Sr2Zn7Ga (space group P-4m2, no. 115) by r2SCAN meta-GGA -> spectral reflectance R(λ) at 450 nm 64 %, spectral reflectance R(λ) at 550 nm 73 %, spectral reflectance R(λ) at 633 nm 71 %, spectral reflectance R(λ) at 650 nm 70 %
ScCoSb (space group F-43m) by r2SCAN meta-GGA -> spectral reflectance R(λ) at 450 nm 42 %, spectral reflectance R(λ) at 550 nm 39 %, spectral reflectance R(λ) at 633 nm 40 %, spectral reflectance R(λ) at 650 nm 39 %
MgGa4Al3 (space group Pmma, no. 51) by r2SCAN meta-GGA -> spectral reflectance R(λ) at 450 nm 92 %, spectral reflectance R(λ) at 550 nm 92 %, spectral reflectance R(λ) at 633 nm 91 %, spectral reflectance R(λ) at 650 nm 91 %
ZrBeHg (space group Cmcm) by r2SCAN meta-GGA -> spectral reflectance R(λ) at 450 nm 68 %, spectral reflectance R(λ) at 550 nm 66 %, spectral reflectance R(λ) at 633 nm 62 %, spectral reflectance R(λ) at 650 nm 61 %